Computed values

At the DFT (r2SCAN) level, an O atom (bonded to 1 Ga and 3 Zn; 3.71 Å from the defect) at interstitial H (charge -1; as a hydroxyl; nearest metals Ga at 2.4 Å, Zn at 2.4 Å, Zn at 2.5 Å, Zn at 2.6 Å and Zn at 2.7 Å) in amorphous Ga-Zn-O with Ga:Zn = 1:2 (remark: not checked against measurements; a learned potential made the glass; metals trap two of the electrons, and in HSE06 such forms are almost never as stable as charge +1; without the cell's charged background, about 0.2 eV higher per unit of positive charge; with the core hole its sign may differ) shows an O 1s BE shift (initial state only) vs. mean O BE of the defect-free film of 0.24 eV and an initial-state contribution to the O 1s binding energy shift, referenced to the same atom with no defect present of 0.24 eV. At the r2SCAN on HSE06 geometries level, a Tc substitutional on Al in 2H-aluminum nitride (charge -1, spin 5/2, about C3v symmetry) shows a total spin population on the Al atoms of 0.34 electrons, a total spin population on the N atoms of 0.97 electrons and a total spin population on the Tc atoms of 3.69 electrons. At the DFT (r2SCAN) level, a V_O–2F complex near the SiO2/4H-SiC(11-20) interface (0.6 Å into the amorphous SiO2 from interface 1) (remark: one site in one model; one charge is only metastable; includes a wider rearrangement of the stack; its rebonding leaves an atom further out short of a bond; the same calculation in HSE06 missed its lab check) shows a thermodynamic transition level ε(+1/0) relative to the 4H-SiC valence band maximum of -1.09 eV. At the HSE06 ΔSCF on r2SCAN geometries level, a complex of a N substitutional on O and a P substitutional on Si in tetragonal HfSiO4 (hafnium silicate) in I4_1/amd (charge -2, atom: Hf with 7 O at 2.03 to 2.45 Å and 1 N at 2.14 Å, 2.1 Å from the defect) (remark: such values missed their lab check, which had only other elements; the frozen core may make Hf's shifts 10 to 20% too large) shows a ΔBE(Hf 4f) vs. defect-free bulk of -1.56 eV. According to DFT (r2SCAN), an O atom (bonded to 2 Ga and 1 Zn; 1.83 Å from the defect) at interstitial H (charge +1; as a hydroxyl; nearest metals Ga at 2.3 Å, Zn at 2.4 Å, Zn at 2.8 Å, Ga at 3.0 Å and Ga at 3.3 Å) in amorphous Ga-Zn-O with Ga:Zn = 5:1 (remark: such values missed their lab check; a learned potential made the glass) has a C_Q(¹⁷O) of 4.43 MHz and an EFG tensor asymmetry of 0.70. According to r2SCAN+rVV10, B2H6 adsorbed on bare hexagonal La2O3(0001) (coverage 0.83 per nm², reacted: 1 of its B on 1 O, 3 of its H on 1 La, 1 of its B on 1 La, rearranged, and in the adsorbate 1 B-H bond opened) (remark: not checked against measurements; other products may be lower) has a reactive adsorption energy from the gas (negative if exothermic) of -1.78 eV. According to DFT (r2SCAN), an O atom (of a hydroxyl; neighbours Ga at 1.90 Å (which has 4 O), In at 2.25 Å (6 O); H at 0.979 Å; 0.98 Å from the defect) at interstitial H (charge -1; as a hydroxyl; nearest metals Ga at 2.5 Å, In at 2.6 Å, In at 2.6 Å, Ga at 2.6 Å and In at 3.1 Å) in a-InGaZnO (In:Ga:Zn = 3:1:1) (remark: not checked against measurements; a learned potential made the glass; metals trap two of the electrons, and in HSE06 such forms are almost never as stable as charge +1; without the cell's charged background, about 0.2 eV higher per unit of positive charge; with the core hole its sign may differ) has an O 1s BE shift (initial state only) vs. mean O BE of the defect-free film of 1.48 eV and an initial-state contribution to the O 1s binding energy shift, referenced to the same atom with no defect present of 1.14 eV. At the RPBE on rescaled rev-vdW-DF2 geometries level, Sc_Pd in Pd(100) (site depth 3.9 Å) (remark: the same calculation in rev-vdW-DF2 missed its lab check on pure metals) shows an E_f(Sc_Pd) with respect to solid Sc and Pd of -3.61 eV. At the r2SCAN+rVV10 level, initially bare Ru(10-10), after adsorbing 2.2 F per nm² (0.92 nm² cell) (remark: not fully relaxed; r2SCAN+rVV10's magnetism here may be an artefact; this method missed its lab check on level shifts) shows a surface work function of 5.46 eV and a work function change relative to the unmodified surface of 0.60 eV. According to DD-PBE0 on r2SCAN geometries, Ni interstitial in a-Y2O3 (mean over cells' lowest sites) (remark: not checked against measurements; a learned potential made the glass; an electronic state is unsure) has a (+/0) charge transition level above the VBM of 4.10 eV. At the HISS level, Si_Hf near the o-Hf0.5Zr0.5O2(100)/a-SiO2 interface (0.1 Å into the amorphous SiO2 from interface 1, at a site bonded to 6 O) (remark: one site in one model; includes a wider rearrangement of the stack; not converged with the cell's size; the same calculation in HSE06 missed its lab check) shows a defect effective U parameter centered on charge state -1 of -0.67 eV. At the rev-vdW-DF2 level, an ordered monolayer of the thiol C11H22S (R-SH → RS* + ½ H2, R = undec-10-enyl) on bare Ir(111) (5.24 molecules per nm², 1 per cell) (remark: this kind of calculation missed its lab check; such changes were mostly too negative) shows a work function difference (coated minus uncoated) of -1.93 eV.